compound & system & theory & remark & result \\
\hline
Ru(0001), with a quarter layer of O in hcp hollows (2×2) & surface O atom (bonded to 2 Ru, and to Si of the adsorbate; 0.6 Å above the adsorbate-free surface's top heavy atom) beside reacted SiH2Cl2 (split into ClHSi (on O and Ru), H (on Ru) and Cl (on Ru)), coverage 0.99 per nm² & PBEsol ΔSCF on r2SCAN+rVV10 geometries & its lab check passed, but had no case like this; other products may be lower & core-level O 1s binding energy (from the Fermi level, calibrated to one measured line) 530.25 eV \\
bare monoclinic HfO2(-111) & surface O atom (bonded to 2 Hf, and to Hf of the adsorbate; level with the adsorbate-free surface's top heavy atom) beside the adsorbed product of the step HfCl4 → HfCl3* + Cl*, coverage 0.76 per nm² & r2SCAN ΔSCF on r2SCAN+rVV10 geometries & its lab check passed, but had no case like this; the product may have lower forms & core-level O 1s binding energy (from the vacuum level of the adsorbate-free surface, calibrated to one measured line) 535.44 eV; core-level O 1s binding-energy shift (relative to the substrate's own line) -0.05 eV; initial-state part of the O 1s shift (relative to the substrate's own line) -0.18 eV; final-state (screening) part of the O 1s shift (relative to the substrate's own line) 0.13 eV \\
hydroxylated α-Al2O3(0001), with 15.3 bridging OH per nm² & O atom (in a molecule with no bond to the surface; bonded to C; accepting 2 H bonds from O) of intact adsorbed HCOOH, coverage 0.73 per nm² & r2SCAN ΔSCF on r2SCAN+rVV10 geometries & - & core-level O 1s binding energy (from the vacuum level of the adsorbate-free surface, calibrated to one measured line) 536.93 eV; core-level O 1s binding-energy shift (relative to the substrate's own line) 2.69 eV; initial-state part of the O 1s shift (relative to the substrate's own line) 1.77 eV; final-state (screening) part of the O 1s shift (relative to the substrate's own line) 0.92 eV \\
OH-terminated α-cristobalite SiO$_2$(101) bearing 4.9 single Si–OH groups per square nanometer & O atom (in C2H7O3Si; bonded to H and Si; accepting an H bond from O, donating an H bond to O) of the adsorbed product of the step O-Si(nPr)(OMe)2* + H2O → O-Si(OH)(OMe)2* + C3H8 (earlier: Si(nPr)(OMe)3 binds at O-H and loses OMe as MeOH), 0.61 nm⁻² coverage & r2SCAN ΔSCF on r2SCAN+rVV10 geometries & its lab check passed, but had no case like this; the product may have lower forms & core-level O 1s binding energy (from the vacuum level of the adsorbate-free surface, calibrated to one measured line) 538.51 eV; core-level O 1s binding-energy shift (relative to the substrate's own line) 0.54 eV; initial-state part of the O 1s shift (relative to the substrate's own line) 0.08 eV; final-state (screening) part of the O 1s shift (relative to the substrate's own line) 0.46 eV \\
amorphous InGaZnO$_4$ surface at a coverage of 6.9 OH per nm² & O atom (bonded to 2 O) of intact adsorbed O3, 0.86 nm⁻² coverage & r2SCAN ΔSCF on r2SCAN+rVV10 geometries & its lab check passed, but had no case like this; one small patch, and a learned potential made the glass; the surface is metastable, as it has a lower form; a bond of the surface opens; less sure, as electrons probably drifted into a level that the hole pulls down & core-level O 1s binding energy (from the vacuum level of the adsorbate-free surface, calibrated to one measured line) 539.67 eV; core-level O 1s binding-energy shift (relative to the substrate's own line) 5.12 eV; final-state (screening) part of the O 1s shift (relative to the substrate's own line) 0.98 eV \\
β-Si3N4(0001) with 6.0 NH2 and 6.0 NH per nm² & O atom (in O2; bonded to O) of reacted O3 (split into O2 (on Si) and H2NO (with NH2 from the slab, with no bond to the surface)), coverage 0.67 per nm² & r2SCAN ΔSCF on r2SCAN+rVV10 geometries & its lab check passed, but had no case like this; other products may be lower; less sure, as electrons probably drifted into a level that the hole pulls down & core-level O 1s binding energy (from the vacuum level of the adsorbate-free surface, calibrated to one measured line) 535.88 eV \\
gaseous triethoxoantimony (Sb(OEt)3) & O atom (bonded to C and Sb; one of 3 alike), in the isolated-molecule limit & PBEsol ΔSCF on r2SCAN+rVV10 geometries & its lab check passed, but lacked some of these elements & core-level O 1s binding energy (from the vacuum level, calibrated to one measured line) 537.10 eV; core-level O 1s binding-energy shift (relative to O bonded to 2 H in gaseous H2O) -2.80 eV \\
OH-terminated m-ZrO$_2$(-111) (4.5 bridging OH nm⁻²) & surface O atom (bonded to 2 H and Zr; accepting an H bond from O, donating an H bond to O; 0.7 Å above the adsorbate-free surface's top heavy atom) beside reacted H2O2 (split into HO2 (on Zr) and H (on O)), 0.75 nm⁻² coverage & PBEsol ΔSCF on r2SCAN+rVV10 geometries & its lab check passed, but had no case like this; other products may be lower & core-level O 1s binding energy (from the vacuum level of the adsorbate-free surface, calibrated to one measured line) 538.48 eV; core-level O 1s binding-energy shift (relative to the substrate's own line) 3.65 eV \\
(2×2)-O_fcc/Ir(111) at θ_O = 0.25 & O atom (bonded to O, and to Ir of the surface) of intact adsorbed O3, 0.98 nm⁻² coverage & RPBE ΔSCF on r2SCAN+rVV10 geometries & at best metastable, as a reacted form is lower & core-level O 1s binding energy (from the Fermi level, calibrated to one measured line) 530.75 eV \\
Si(100)(2×1) with 0.5 ML OH and 0.5 ML H paired on each dimer, with OH confined to one side of the row & surface O atom (bonded to H, and to Si of the adsorbate; donating an H bond to O; 1.8 Å above the adsorbate-free surface's top heavy atom) beside reacted SiHCl3 (split into Cl2H2OSi (with OH from the slab, with no bond to the surface) and Cl (on Si)), 0.85 nm⁻² coverage & PBEsol ΔSCF on r2SCAN+rVV10 geometries & its lab check passed, but had no case like this; other products may be lower & core-level O 1s binding energy (from the vacuum level of the adsorbate-free surface, calibrated to one measured line) 536.74 eV \\
clean CoSi$_2$(111) with the surface stacking sequence Si/Co/Si & O atom (bonded to 3 Si of the surface) of reacted O3 (split into 2 × O (on Si) and O (on Co and Si)), 0.91 nm⁻² coverage & RPBE ΔSCF on r2SCAN+rVV10 geometries & its lab check passed, but had no case like this; other products may be lower & core-level O 1s binding energy (from the Fermi level, calibrated to one measured line) 531.24 eV \\